First-principles data

[r2SCAN ΔSCF on r2SCAN+rVV10 geometries] α-cristobalite SiO2(101) with 4.9 single silanols per nm², C atom (in C7H11HfO2; bonded to H, 2 C and Hf; one of 4 alike) of the adsorbed product of the step O-Hf(MeCp)2(OMe)* + H2O → O-Hf(MeCp)(OH)(OMe)* + MeCpH (earlier: Hf(MeCp)2Me(OMe) binds at O-H and loses Me as CH4), coverage 0.61 per nm² (remark: not checked against measurements; the product may have lower forms): core-level C 1s binding-energy shift (relative to C bonded to H, 2 C and Hf in gaseous Hf(MeCp)2Me(OMe), 1.42, 1.42 and 2.50 Å from its heavy neighbours) = 0.64 eV, initial-state part of the C 1s shift (relative to C bonded to H, 2 C and Hf in gaseous Hf(MeCp)2Me(OMe), 1.42, 1.42 and 2.50 Å from its heavy neighbours) = 0.99 eV, final-state (screening) part of the C 1s shift (relative to C bonded to H, 2 C and Hf in gaseous Hf(MeCp)2Me(OMe), 1.42, 1.42 and 2.50 Å from its heavy neighbours) = -0.35 eV